First-principles data

| formula | space group | theory | density [g/cm³] | energy above competing phases [meV/atom] | cohesive energy [eV/atom] |
|---|---|---|---|---|---|
| Tl$_{2}$Sr(SeO$_{4}$)$_{2}$ | R$\bar{3}$m | r²SCAN+rVV10 | 6.30 | -7 | 4.07 |